When trigonal VAlC2 [P3m1] (-1% equibiaxial strain in (0001)) is calculated with GGA-PBE, the lattice strain perpendicular to the (0001) planes is 0.920 %. We ran rev-vdW-DF2 on 3R-MoSe2 (+1% equibiaxial strain in (0001)) and found that its lattice strain perpendicular to the (0001) planes is -0.679 %. We ran rev-vdW-DF2 on trigonal PbGe2SnTe5 [P3m1] (+1% equibiaxial strain in (0001)) and found that its lattice strain perpendicular to the (0001) planes is -1.236 %. We ran GGA-PBE on rhombohedral Pd2KO3 [R-3m] (+1% equibiaxial strain in (0001)) and found that its lattice strain perpendicular to the (0001) planes is -0.637 %.